Calculated properties

Calculations on an O atom (bonded to C; one of 2 alike) of intact adsorbed dicobalt hexacarbonyl tert-butylacetylene on clean Mo(110) (adsorbed at an areal density of 0.65/nm²) with r2SCAN+rVV10 (remark: partly dissociated, with a bond stretched by over 18%) yield a bonded O–C distance of 1.14 angstrom and a vertical position with respect to the top non-H surface atom prior to adsorption of 4.7 angstrom.